Simulation summary

r2SCAN run on tetragonal LaVMnP2 (I-4m2) (remark: doubtful) finished: mean atomic volume = 18 Å3/atom
CHGNet 0.3.0 (machine-learned potential) run on monoclinic Mn5B2 (C2/c), +2% uniaxial strain parallel to [010] finished: mean atomic volume = 9 Å3/atom
SevenNet-0 (machine-learned potential) run on orthorhombic La3Pd4Cu4 (Immm) finished: enthalpy of formation = -0.5 eV per atom
TM run on cubic TaRhCoZn (F-43m), biaxially strained by +3.6% in the (110) plane finished: DOS within ~0.2 eV of E_F = 0.413 states/eV per atom, average v_F = 2.826 10⁵ m/s, degree of spin polarisation around E_F = 80.82 %, largest atomic spin magnetic moment = 0.976 Bohr magnetons
PBEsol run on Ag3P11 (Cm), -1.5% biaxial strain in the (001) plane finished: average electron effective mass = 0.44 m₀
rVV10 run on trigonal NbPt4Se8Te2 (P3m1) finished: DOS within ~0.4 eV of E_F = 0.390 states/eV per atom
HSE06 run on Hg3Zn5S5Se3 (P3m1), -1% biaxial strain in the (0001) plane finished: calculated electronic band gap = 0.6 eV
r2SCAN run on orthorhombic PdAuIn (Imma), lattice fixed to that of NiAuIn finished: nearest-neighbor distance averaged over all atoms = 2.629 angstrom, average distance from the Pd site to its 10 nearest neighbors = 2.657 angstrom
vdW-DF-C09 run on MnPb3O8 (R-3m) finished: largest atomic spin magnetic moment = 2.660 Bohr magnetons
HSE06+D3(BJ) run on monoclinic C2MgN2Se2 (P21/c) finished: hole effective mass (harmonic mean over directions) = 0.868 m₀
MACE-MPA-0 (machine-learned potential) run on LiMgAu8Zn2Ga4 (I4/mmm) finished: enthalpy of formation = -0.3 eV per atom
PBEsol run on rhombohedral BiNi2GaO6 (R3) finished: K_0 = 165 GPa